First-principles data

Crystal & Space group & Theory & Result \\
\hline
orthorhombic CrAl2Ga2 & Fmmm & LDA & formation energy from the elements -0.1 eV atom⁻¹ \\
monoclinic Ca2In4SiGe3 & Cm & PET-MAD-S 1.6 (machine-learned potential) & formation energy from the elements -0.3 eV atom⁻¹ \\
rhombohedral MgCd2ZnTe4 & R3m & HSE06 & calculated Eg^dir 1.743 eV; orientationally averaged effective hole mass (harmonic average) 0.299 m_0 \\
Sr2Au3Ge & R-3m & HSEsol & bulk modulus K 74 GPa \\